molybdenite (moly disulfide) (P6$_3$/mmc), complex formed by interstitial hydrogen and a selenium-for-sulfur substitution, 2H, lattice fixed at experiment, q = 0, C1
functional: HSE06
hydrogen–sulfur bond distance in the defect center: 1.383 angstrom